Relaxed structures from a DFT study of a regular Al-O bond near the interface of Al2SiO5 on GaN(0001)

They can include metastable forms and reference structures, such as a clean host or a free molecule. Learned potentials proposed many of the starting structures, and made any amorphous part.

A reaction's end (Al30Ga75H6N75O76Si15), relaxed in r2SCAN:
277
Lattice="11.4785 0 0 -0.4415 11.47 0 0.5053 -0.5656 23.5528" pbc="T T T"
N 0.42 1.767 0.044
N 0.94 10.215 0.022
N 3.518 0.969 0.133
N 2.656 4.003 0.11
N 8.006 5.585 0.078
N 4.027 9.416 0.112
N 9.34 10.933 0.097
Ga 6.656 6.915 0.529
Ga 8.378 0.737 0.566
Ga 5.328 1.482 0.632
Ga 7.495 3.759 0.56
Ga 4.479 4.544 0.611
Ga 1.375 5.335 0.591
Ga 9.801 6.073 0.612
Ga 3.664 7.574 0.589
Ga 0.564 8.372 0.557
Ga 8.855 9.12 0.607
Ga 5.826 9.934 0.605
Ga 0.047 -0.009 0.7
Ga 2.19 2.256 0.728
Ga 10.594 3.05 0.658
Ga 2.705 10.653 0.726
N 8.43 0.724 2.536
N 7.553 3.773 2.526
N 1.385 5.341 2.548
N 6.688 6.858 2.529
N 0.538 8.365 2.519
N 0.058 -0.045 2.624
N 5.346 1.473 2.586
N 2.243 2.24 2.649
N 10.64 3.02 2.596
N 4.477 4.535 2.573
N 9.783 6.08 2.559
N 3.591 7.593 2.551
N 8.902 9.128 2.562
N 5.815 9.911 2.571
N 2.702 10.663 2.645
Ga 6.681 0.211 3.224
Ga 8.866 2.505 3.199
Ga 5.796 3.266 3.201
Ga 2.71 4.048 3.204
Ga 11.104 4.811 3.203
Ga 7.999 5.57 3.163
Ga 4.934 6.324 3.177
Ga 1.844 7.101 3.22
Ga 10.239 7.863 3.185
Ga 7.132 8.62 3.198
Ga 4.051 9.376 3.204
Ga 0.941 10.141 3.245
Ga 9.313 10.916 3.208
Ga 3.589 0.976 3.264
Ga 0.48 1.74 3.267
N 11.124 4.791 5.15
N 8.025 5.555 5.128
N 4.931 6.321 5.135
N 10.251 7.862 5.144
N 6.698 0.207 5.176
N 3.6 0.965 5.206
N 0.509 1.724 5.209
N 8.9 2.494 5.15
N 5.811 3.264 5.153
N 2.718 4.025 5.161
N 1.846 7.093 5.168
N 7.142 8.618 5.156
N 4.049 9.379 5.162
N 0.955 10.145 5.191
N 9.344 10.91 5.163
Ga 11.546 -0.064 5.84
Ga 8.471 0.712 5.804
Ga 5.371 1.486 5.804
Ga 2.28 2.247 5.832
Ga 10.665 3.012 5.795
Ga 7.579 3.772 5.779
Ga 4.487 4.544 5.785
Ga 1.408 5.305 5.799
Ga 9.797 6.071 5.761
Ga 6.694 6.827 5.771
Ga 3.623 7.594 5.8
Ga 0.531 8.366 5.827
Ga 8.91 9.122 5.793
Ga 5.812 9.885 5.804
Ga 2.727 10.642 5.834
N 5.374 1.486 7.747
N 10.691 3.001 7.743
N 7.596 3.757 7.731
N 4.492 4.534 7.737
N 1.427 5.296 7.746
N 9.828 6.062 7.71
N 6.699 6.814 7.72
N 3.639 7.583 7.747
N 8.927 9.108 7.75
N 11.558 -0.074 7.806
N 8.497 0.704 7.756
N 2.293 2.229 7.796
N 0.563 8.377 7.779
N 5.815 9.883 7.756
N 2.738 10.636 7.796
Ga 6.711 0.214 8.344
Ga 8.052 5.558 8.312
Ga 3.631 0.945 8.42
Ga 0.515 1.72 8.408
Ga 8.934 2.495 8.379
Ga 5.816 3.273 8.373
Ga 2.744 4.026 8.409
Ga 11.145 4.78 8.364
Ga 4.94 6.302 8.409
Ga 1.885 7.076 8.394
Ga 10.275 7.841 8.368
Ga 7.148 8.595 8.363
Ga 4.056 9.346 8.443
Ga 9.345 10.877 8.438
Ga 0.985 10.157 8.48
N 8.089 5.567 10.238
N 6.717 0.236 10.265
N 8.962 2.502 10.339
N 5.824 3.282 10.319
N 11.174 4.761 10.315
N 1.911 7.061 10.323
N 10.33 7.825 10.307
N 7.143 8.577 10.298
N 3.645 0.934 10.386
N 0.513 1.707 10.372
N 2.747 4.015 10.38
N 4.95 6.273 10.365
N 4.062 9.314 10.403
N 9.318 10.85 10.427
N 0.991 10.187 10.491
Ga 7.612 3.811 10.85
Ga 8.447 0.72 10.947
Ga 5.414 1.478 10.933
Ga 2.296 2.215 10.914
Ga 9.848 6.053 10.863
Ga 6.728 6.788 10.902
Ga 5.847 9.892 10.888
Ga 10.712 3.014 11.004
Ga 1.437 5.314 10.965
Ga 0.607 8.337 10.953
Ga 8.911 9.006 11.012
Ga 11.503 -0.054 11.053
Ga 4.509 4.523 11.057
Ga 3.649 7.528 11.129
Ga 2.821 10.619 11.141
H 8.952 8.49 12.454
O 5.98 10.345 12.601
O 7.611 3.837 12.698
O 9.832 5.675 12.704
O 6.871 6.397 12.684
O 1.114 8.241 12.732
O 8.374 1.086 12.809
O 5.491 1.81 12.796
O 2.279 2.054 12.785
O 11.136 0.376 12.9
O 11.15 3.153 12.917
O 4.191 4.162 12.92
O 1.2 5.471 12.861
O 3.627 7.049 12.904
O 3.312 10.625 12.918
Al 7.15 2.263 13.389
Al 11.169 4.835 13.516
Al 8.236 5.424 13.511
Al 0.652 1.763 13.571
Al 3.917 2.236 13.602
Al 9.544 0.167 13.828
Al 2.215 6.618 13.805
O 8.184 10.08 13.893
Si 6.502 10.074 14.06
Si 0.644 8.829 14.164
Al 6.4 7.04 14.29
O 10.566 8.892 14.307
Si 4.324 4.76 14.461
O 1.406 10.208 14.513
Si 2.922 10.845 14.452
O 8.182 7.025 14.615
O 5.998 8.651 14.613
Al 8.923 8.627 14.728
O 3.545 0.957 14.791
O 8.844 4.477 14.872
O 5.595 5.61 14.866
O 6.568 -0.291 15.142
O 7.17 2.457 15.053
O 4.223 3.234 15.12
O 2.956 5.437 15.099
O 1.215 7.525 15.055
O 0.886 1.68 15.239
O 11.254 5.245 15.296
O 9.784 0.766 15.385
O 3.637 10.271 15.867
Si 9.831 4.725 16.054
O 8.775 9.322 16.264
Al 0.226 6.748 16.455
Al 3.873 2.196 16.61
Si 6.787 2.394 16.552
Al 1.204 0.904 16.695
Al 5.316 10.94 16.662
O 5.483 1.403 16.834
O 10.076 3.34 16.913
Al 9.591 1.225 16.975
Al 2.756 4.947 17.025
O 9.756 6.041 17.028
O 0.89 10.636 16.973
O 1.58 3.595 17.116
O 6.655 3.779 17.329
O 11.223 8.204 17.273
O 2.838 0.983 17.39
O 7.895 1.54 17.462
O 1.547 6.235 17.501
Al 2.79 10.612 17.478
O 3.948 6.378 17.608
O 6.645 9.969 17.637
O 3.996 3.686 17.685
O 6.771 6.731 17.68
Si 8.27 9.64 17.704
O 11.324 1.37 17.948
Al 11.597 3.24 17.866
Si 0.475 9.406 17.967
O 9.461 -0.336 18.17
Al 8.473 6.688 18.171
O 2.095 9.012 18.235
O 4.381 10.69 18.237
Si 5.356 6.763 18.421
Al 2.65 7.32 18.515
Al 5.491 3.905 18.624
O 8.658 8.383 18.64
O 4.809 8.174 19.022
Al 7.393 1.541 19.218
Al 5.661 9.833 19.224
O 11.281 10.121 19.227
Al 10.785 0.071 19.292
O 11.093 3.977 19.36
O 8.684 5.314 19.365
O 5.407 5.475 19.493
O 8.861 2.502 19.658
O 6.054 2.567 19.67
O 7.129 -0.095 19.77
Si 9.516 4.029 19.779
O 2.274 6.806 20.133
H 6.813 8.798 20.125
H 7.713 6.128 20.715
O 10.687 1.005 20.869
O 7.083 6.683 21.212
O 9.44 7.645 21.184
O 5.353 10.211 21.234
O 1.61 -0.231 21.299
O 1.402 2.898 21.337
O 11.523 5.945 21.308
O 2.847 9.285 21.265
O 9.819 3.77 21.418
O 3.554 4.892 21.357
Al 7.88 8.371 21.409
O 0.34 8.613 21.414
Si 7.215 -0.386 21.505
O 7.433 1.471 21.494
Al 9.262 2.017 21.543
O 4.476 2.215 21.515
O 6.536 4.174 21.479
Al 5.599 5.676 21.459
Si 2.948 6.412 21.511
O 4.445 7.157 21.505
O 8.142 10.203 21.497
Si 6.062 2.649 21.573
Al 11.576 4.249 21.608
Al 0.814 1.21 21.741
Al 3.137 3.27 21.821
Si 10.869 7.346 21.761
Al 4.395 8.897 21.826
Si 1.432 9.732 21.801
H 8.499 5.003 22.613
H 9.771 10.354 22.628
H 4.021 0.439 22.664
N 2.387 6.546 23.254
N 7.111 -0.317 23.408
N 9.377 1.935 23.441
N 7.623 8.138 23.441
N 6.233 2.647 23.482
N 11.608 4.23 23.519
N 5.439 5.725 23.501
N 10.759 7.306 23.538

A reaction's end (Al30Ga75H6N75O76Si15), relaxed in r2SCAN:
277
Lattice="11.4785 0 0 -0.4415 11.47 0 0.5053 -0.5656 23.5528" pbc="T T T"
N 0.476 1.791 0.036
N 10.338 7.886 0.011
N 1.03 10.242 0.007
N 2.697 4.055 0.106
N 8.065 5.603 0.069
N 4.13 9.457 0.061
N 9.413 10.938 0.087
N 3.572 1.036 0.18
Ga 7.557 3.773 0.547
Ga 3.729 7.637 0.53
Ga 8.484 0.771 0.606
Ga 5.402 1.508 0.63
Ga 4.53 4.583 0.577
Ga 1.424 5.387 0.588
Ga 9.856 6.091 0.626
Ga 6.707 6.896 0.592
Ga 0.647 8.408 0.569
Ga 5.904 9.968 0.621
Ga 0.133 0.01 0.69
Ga 2.243 2.301 0.726
Ga 10.655 3.072 0.658
Ga 8.963 9.13 0.668
Ga 2.808 10.691 0.701
N 7.605 3.789 2.518
N 4.528 4.559 2.549
N 1.431 5.369 2.548
N 3.645 7.618 2.522
N 0.593 8.39 2.527
N 0.119 -0.027 2.616
N 8.51 0.743 2.566
N 5.405 1.502 2.593
N 10.691 3.041 2.597
N 9.83 6.098 2.569
N 6.738 6.865 2.558
N 8.969 9.147 2.599
N 5.878 9.925 2.585
N 2.764 10.681 2.632
N 2.289 2.269 2.651
Ga 6.74 0.234 3.219
Ga 3.641 0.999 3.248
Ga 8.921 2.529 3.208
Ga 5.844 3.291 3.196
Ga 2.759 4.073 3.193
Ga 11.156 4.829 3.205
Ga 8.051 5.577 3.177
Ga 4.968 6.345 3.171
Ga 1.905 7.126 3.211
Ga 10.303 7.875 3.202
Ga 7.186 8.636 3.211
Ga 4.105 9.393 3.197
Ga 1.006 10.164 3.239
Ga 9.383 10.938 3.231
Ga 0.531 1.76 3.264
N 8.063 5.563 5.136
N 4.964 6.333 5.129
N 6.738 0.22 5.174
N 3.637 0.979 5.196
N 0.545 1.736 5.207
N 8.937 2.51 5.157
N 5.848 3.282 5.15
N 2.756 4.042 5.154
N 11.16 4.802 5.153
N 1.885 7.107 5.162
N 10.292 7.868 5.156
N 7.183 8.626 5.164
N 4.088 9.389 5.159
N 0.995 10.157 5.187
N 9.388 10.921 5.177
Ga 11.589 -0.053 5.841
Ga 8.506 0.725 5.803
Ga 5.407 1.498 5.794
Ga 2.317 2.261 5.821
Ga 10.701 3.023 5.797
Ga 7.612 3.782 5.785
Ga 4.521 4.557 5.783
Ga 1.445 5.319 5.794
Ga 9.833 6.079 5.768
Ga 6.726 6.834 5.769
Ga 3.658 7.605 5.796
Ga 0.572 8.378 5.826
Ga 8.951 9.13 5.796
Ga 5.849 9.897 5.798
Ga 2.765 10.655 5.824
N 5.396 1.49 7.739
N 10.71 3.004 7.745
N 7.615 3.76 7.735
N 4.512 4.539 7.735
N 1.446 5.302 7.742
N 9.844 6.064 7.716
N 6.717 6.812 7.716
N 3.657 7.583 7.741
N 8.951 9.111 7.748
N 11.582 -0.072 7.804
N 8.516 0.709 7.753
N 2.313 2.236 7.787
N 0.583 8.379 7.78
N 5.839 9.886 7.752
N 2.758 10.639 7.788
Ga 6.73 0.217 8.341
Ga 8.067 5.559 8.318
Ga 7.172 8.592 8.35
Ga 3.65 0.95 8.405
Ga 0.535 1.722 8.401
Ga 8.951 2.496 8.379
Ga 5.833 3.275 8.369
Ga 2.762 4.031 8.4
Ga 11.163 4.785 8.361
Ga 4.958 6.306 8.409
Ga 1.904 7.08 8.394
Ga 10.293 7.843 8.372
Ga 4.075 9.346 8.424
Ga 9.364 10.883 8.427
Ga 1.004 10.157 8.476
N 8.089 5.559 10.246
N 6.721 0.23 10.267
N 8.963 2.496 10.34
N 5.826 3.277 10.315
N 11.177 4.76 10.312
N 1.913 7.06 10.325
N 10.329 7.819 10.313
N 7.158 8.562 10.28
N 3.649 0.932 10.371
N 0.516 1.7 10.364
N 2.75 4.014 10.371
N 4.952 6.271 10.368
N 4.066 9.305 10.378
N 9.321 10.854 10.406
N 0.993 10.177 10.491
Ga 5.854 9.875 10.848
Ga 8.453 0.714 10.949
Ga 5.414 1.474 10.925
Ga 2.299 2.212 10.895
Ga 7.611 3.801 10.853
Ga 9.847 6.046 10.866
Ga 6.73 6.785 10.907
Ga 11.499 -0.062 11.043
Ga 10.713 3.009 10.987
Ga 1.44 5.309 10.96
Ga 0.606 8.328 10.957
Ga 8.914 9.015 11.001
Ga 4.511 4.518 11.051
Ga 3.651 7.527 11.129
Ga 2.827 10.613 11.104
H 8.97 8.602 12.47
O 6.012 10.214 12.574
O 7.59 3.811 12.701
O 9.806 5.652 12.707
O 6.842 6.389 12.694
O 8.355 1.05 12.82
O 5.473 1.793 12.792
O 2.257 2.049 12.763
O 1.044 8.182 12.758
O 11.1 0.355 12.89
O 11.124 3.135 12.899
O 4.173 4.141 12.911
O 1.179 5.452 12.854
O 3.583 7.052 12.904
O 3.312 10.573 12.876
Al 7.13 2.235 13.398
Al 0.629 1.744 13.53
Al 11.153 4.811 13.499
Al 8.205 5.411 13.507
Al 3.893 2.228 13.591
Al 2.156 6.634 13.795
Al 9.521 0.138 13.855
O 8.144 10.061 14.003
Si 6.461 10.033 14.064
Si 0.586 8.815 14.179
Al 6.376 7.023 14.314
Si 4.271 4.751 14.446
O 10.515 8.91 14.358
O 1.357 10.208 14.446
Si 2.882 10.825 14.389
O 8.162 7.018 14.612
O 3.501 0.928 14.738
O 5.972 8.629 14.681
Al 8.884 8.612 14.81
O 8.744 4.465 14.892
O 5.538 5.601 14.862
O 6.447 -0.274 15.048
O 7.154 2.397 15.067
O 4.148 3.228 15.124
O 2.897 5.426 15.07
O 1.142 7.517 15.089
O 0.817 1.633 15.197
O 11.193 5.196 15.278
O 9.742 0.7 15.434
O 3.568 10.228 15.8
Si 9.763 4.701 16.043
O 8.811 9.206 16.399
Al 0.117 6.699 16.469
Al 1.106 0.813 16.628
Al 3.762 2.195 16.627
Si 6.716 2.363 16.555
Al 5.211 10.977 16.57
O 5.39 1.393 16.804
O 10.035 3.3 16.884
O 0.793 10.542 16.918
Al 9.521 1.268 16.987
O 1.581 3.503 17.018
Al 2.707 4.894 16.971
O 9.724 6.036 17.002
O 2.739 0.912 17.321
O 6.571 3.759 17.293
O 11.15 8.11 17.397
Al 2.693 10.551 17.387
O 7.816 1.52 17.488
O 1.456 6.132 17.474
O 3.865 6.331 17.53
O 6.77 6.584 17.483
O 6.593 10.07 17.54
O 3.939 3.652 17.727
Al 11.594 3.202 17.8
Si 8.184 9.653 17.757
O 11.284 1.335 17.914
Si 0.419 9.355 17.983
O 4.267 10.681 18.143
O 9.386 -0.341 18.246
Si 5.349 6.681 18.213
Al 8.399 6.654 18.185
O 2.05 8.951 18.182
Al 2.534 7.229 18.444
Al 5.465 3.884 18.628
O 4.987 8.143 18.743
O 8.323 8.384 18.769
Al 5.543 9.853 19.033
O 11.259 10.119 19.228
Al 10.777 0.082 19.28
Al 7.388 1.469 19.278
O 11.109 3.956 19.283
O 8.689 5.254 19.286
O 5.399 5.499 19.407
O 8.9 2.453 19.632
O 6.101 2.59 19.689
Si 9.537 4.004 19.728
O 6.948 -0.171 19.786
O 2.268 6.821 20.094
H 6.382 7.576 20.299
H 5.741 9.11 20.542
O 10.716 0.981 20.877
O 6.875 7.083 20.978
O 9.499 7.6 21.239
O 2.902 9.288 21.206
O 1.646 -0.224 21.281
O 1.424 2.922 21.333
O 3.571 4.963 21.345
O 11.592 5.948 21.317
O 7.49 1.46 21.442
O 9.864 3.766 21.375
O 6.557 4.274 21.445
Al 5.604 5.769 21.411
O 0.39 8.629 21.421
O 7.857 10.04 21.44
Al 9.309 2.018 21.53
O 4.5 2.324 21.501
Si 6.085 2.735 21.546
Si 2.967 6.493 21.485
O 4.428 7.241 21.48
Si 7.081 -0.323 21.587
Al 11.604 4.256 21.627
Al 0.863 1.219 21.732
Al 8.002 8.304 21.658
Al 4.532 9.115 21.722
O 5.058 10.841 21.733
Al 3.154 3.344 21.816
Si 10.953 7.345 21.792
Si 1.509 9.746 21.78
H 8.553 5.031 22.602
H 9.884 10.356 22.619
H 4.147 0.456 22.712
N 2.431 6.59 23.251
N 9.445 1.96 23.433
N 6.297 2.682 23.441
N 7.26 -0.272 23.509
N 11.655 4.253 23.528
N 5.508 5.774 23.466
N 7.729 8.105 23.539

A reaction's end (Al30Ga75H6N75O76Si15), relaxed in r2SCAN:
277
Lattice="11.4785 0 0 -0.4415 11.47 0 0.5053 -0.5656 23.5528" pbc="T T T"
N 3.554 0.918 0.042
N 0.436 1.661 0.071
N 2.662 3.96 0.091
N 8.038 5.545 0.098
N 10.247 7.843 0.074
N 7.201 8.589 0.12
N 0.958 10.133 0.055
N 9.352 10.864 0.106
Ga 8.428 0.717 0.518
Ga 5.352 1.487 0.514
Ga 7.541 3.721 0.56
Ga 4.472 4.503 0.595
Ga 1.383 5.293 0.631
Ga 9.846 5.996 0.617
Ga 3.603 7.524 0.55
Ga 5.81 9.834 0.598
Ga 2.781 10.552 0.607
Ga 2.212 2.189 0.696
Ga 10.655 3.006 0.651
Ga 6.657 6.803 0.663
Ga 0.554 8.325 0.666
Ga -0.362 11.379 0.735
Ga 8.915 9.077 0.76
N 8.448 0.682 2.499
N 5.372 1.44 2.493
N 7.575 3.732 2.527
N 3.594 7.554 2.545
N 2.269 2.187 2.621
N 10.667 2.976 2.6
N 4.485 4.491 2.563
N 1.404 5.29 2.586
N 9.803 6.034 2.578
N 6.697 6.798 2.611
N 0.539 8.328 2.599
N 5.821 9.876 2.556
N 2.732 10.613 2.567
N 8.927 9.094 2.668
N -0.368 11.375 2.651
Ga 6.693 0.184 3.188
Ga 3.621 0.92 3.207
Ga 8.89 2.462 3.185
Ga 5.81 3.223 3.174
Ga 2.726 3.992 3.203
Ga 11.121 4.762 3.222
Ga 8.027 5.516 3.196
Ga 4.919 6.279 3.189
Ga 1.861 7.055 3.241
Ga 10.255 7.807 3.247
Ga 7.133 8.586 3.223
Ga 4.053 9.334 3.192
Ga 0.98 10.11 3.249
Ga 9.33 10.894 3.244
Ga 0.506 1.698 3.26
N 6.707 0.179 5.147
N 8.911 2.459 5.142
N 5.82 3.227 5.132
N 4.931 6.285 5.145
N 3.617 0.927 5.164
N 0.524 1.69 5.205
N 2.729 3.984 5.161
N 11.131 4.755 5.167
N 8.037 5.519 5.152
N 1.855 7.058 5.187
N 10.256 7.823 5.192
N 7.143 8.589 5.173
N 4.056 9.347 5.153
N 0.974 10.117 5.196
N 9.351 10.886 5.187
Ga 11.56 -0.094 5.843
Ga 8.472 0.686 5.807
Ga 5.378 1.453 5.786
Ga 2.297 2.205 5.819
Ga 10.675 2.974 5.795
Ga 7.585 3.732 5.776
Ga 4.496 4.504 5.78
Ga 1.419 5.266 5.802
Ga 9.807 6.031 5.788
Ga 6.696 6.793 5.776
Ga 3.63 7.563 5.804
Ga 0.544 8.337 5.837
Ga 8.913 9.094 5.807
Ga 5.814 9.863 5.798
Ga 2.742 10.616 5.828
N 5.375 1.462 7.731
N 10.691 2.974 7.744
N 7.595 3.73 7.728
N 4.497 4.507 7.732
N 1.431 5.27 7.748
N 9.828 6.036 7.73
N 6.699 6.792 7.725
N 3.641 7.561 7.747
N 11.557 -0.099 7.808
N 8.495 0.683 7.756
N 2.298 2.2 7.787
N 0.565 8.355 7.789
N 8.925 9.088 7.762
N 5.816 9.867 7.75
N 2.741 10.614 7.791
Ga 6.709 0.196 8.344
Ga 8.048 5.531 8.315
Ga 3.636 0.921 8.416
Ga 0.518 1.695 8.402
Ga 8.932 2.472 8.381
Ga 5.817 3.246 8.371
Ga 2.748 4 8.399
Ga 11.148 4.755 8.365
Ga 4.939 6.277 8.404
Ga 1.887 7.053 8.392
Ga 10.273 7.821 8.373
Ga 7.145 8.577 8.364
Ga 4.06 9.325 8.434
Ga 9.342 10.859 8.443
Ga 0.986 10.137 8.479
N 8.079 5.549 10.24
N 6.711 0.229 10.262
N 8.953 2.49 10.339
N 5.818 3.264 10.318
N 11.169 4.751 10.315
N 1.907 7.048 10.321
N 10.318 7.813 10.312
N 7.135 8.568 10.302
N 3.643 0.917 10.384
N 0.505 1.691 10.365
N 2.745 4 10.368
N 4.942 6.256 10.359
N 4.062 9.298 10.388
N 9.306 10.84 10.434
N 0.981 10.173 10.491
Ga 5.408 1.463 10.946
Ga 2.291 2.201 10.894
Ga 7.603 3.796 10.859
Ga 9.837 6.039 10.86
Ga 6.718 6.775 10.891
Ga 0.599 8.321 10.942
Ga 5.839 9.886 10.887
Ga 8.435 0.714 10.961
Ga 10.703 3.003 10.989
Ga 4.504 4.508 11.05
Ga 1.437 5.297 10.956
Ga 8.902 8.996 11.018
Ga 11.491 -0.065 11.057
Ga 3.647 7.519 11.117
Ga 2.814 10.598 11.123
H 8.939 8.475 12.462
O 5.954 10.388 12.589
O 7.583 3.845 12.709
O 9.808 5.675 12.706
O 6.849 6.404 12.676
O 1.073 8.211 12.732
O 8.352 1.117 12.817
O 5.468 1.826 12.807
O 2.255 2.086 12.76
O 11.109 0.389 12.903
O 11.122 3.161 12.893
O 4.176 4.173 12.921
O 1.2 5.465 12.853
O 3.616 7.062 12.898
O 3.3 10.528 12.892
Al 7.123 2.278 13.418
Al 0.635 1.784 13.534
Al 11.16 4.838 13.49
Al 8.208 5.435 13.512
Al 3.884 2.255 13.604
Al 2.184 6.654 13.78
Al 9.519 0.219 13.856
O 8.163 10.124 13.858
Si 6.482 10.113 14.046
Si 0.607 8.834 14.153
Al 6.368 7.064 14.267
O 10.532 8.896 14.327
Si 2.896 10.835 14.404
Si 4.302 4.784 14.453
O 1.373 10.211 14.478
O 8.149 7.049 14.606
O 5.988 8.683 14.588
O 3.491 0.938 14.706
Al 8.873 8.658 14.696
O 8.779 4.497 14.896
O 5.575 5.632 14.861
O 1.181 7.54 15.048
O 6.545 -0.252 15.13
O 7.155 2.447 15.087
O 4.154 3.263 15.132
O 2.953 5.496 15.097
O 0.827 1.732 15.203
O 11.221 5.255 15.26
O 9.721 0.83 15.42
O 3.613 10.304 15.843
Si 9.802 4.768 16.037
O 8.664 9.399 16.209
Al 0.137 6.783 16.412
Al 1.165 0.949 16.642
Si 6.751 2.461 16.589
Al 5.262 11.069 16.633
Al 3.793 2.348 16.7
O 5.411 1.501 16.836
O 10.108 3.402 16.912
O 0.845 10.686 16.91
Al 9.545 1.383 16.992
O 1.679 3.571 17.022
Al 2.754 5.024 16.976
O 9.744 6.127 16.962
O 6.623 3.903 17.254
O 11.204 8.249 17.258
O 2.796 1.035 17.352
O 1.476 6.226 17.425
Al 2.73 10.671 17.409
O 7.839 1.631 17.542
O 4.007 3.839 17.721
O 3.897 6.547 17.66
Si 8.25 9.745 17.665
O 6.607 10.113 17.692
Al 11.681 3.295 17.814
O 6.727 6.85 17.828
O 11.342 1.437 17.925
Si 0.439 9.473 17.927
O 9.437 -0.253 18.152
Al 8.481 6.745 18.196
O 2.065 9.078 18.172
O 4.304 10.792 18.205
Si 5.286 6.862 18.53
Al 2.464 7.352 18.452
Al 5.538 4.045 18.608
O 8.702 8.479 18.577
Al 10.779 0.149 19.245
O 4.803 8.26 19.249
Al 5.523 9.991 19.194
O 11.271 10.193 19.19
O 11.292 4.119 19.299
O 8.812 5.338 19.28
Al 7.533 1.697 19.4
O 9.13 2.563 19.511
O 6.173 2.768 19.642
O 5.348 5.552 19.559
H 7.24 9.005 19.598
Si 9.704 4.111 19.732
H 6.651 8.623 19.842
O 7.165 0.018 19.962
O 2.048 6.96 20.041
O 10.655 0.893 20.903
O 5.335 10.014 21.086
O 1.714 -0.371 21.314
O 1.38 2.562 21.31
O 2.291 4.725 21.305
O 9.338 7.304 21.317
O 7.616 1.929 21.367
O 4.572 2.613 21.419
O 10.039 3.834 21.359
O 6.324 7.473 21.399
O 2.882 9.035 21.385
Al 9.394 2.132 21.547
Si 6.205 2.909 21.526
Al 0.416 4.235 21.536
O 6.668 4.453 21.5
Al 5.632 5.85 21.53
O 0.247 6.036 21.472
Si 2.386 6.355 21.491
O 4.022 6.675 21.515
O 0.182 8.658 21.465
O 8.045 9.833 21.461
Si 6.747 10.782 21.506
Al 4.555 8.444 21.564
Al 0.796 0.989 21.77
Al 3.009 3.203 21.797
Al 7.896 8.114 21.814
Si 1.475 9.593 21.831
Si 10.832 7.32 21.869
H 4.013 0.352 22.573
H 8.503 4.991 22.631
H 9.853 10.215 22.641
N 7.142 -0.352 23.283
N 9.435 1.92 23.443
N 6.28 2.681 23.431
N 2.282 6.519 23.375
N 11.662 4.168 23.507
N 5.442 5.702 23.545
N 4.596 8.733 23.516
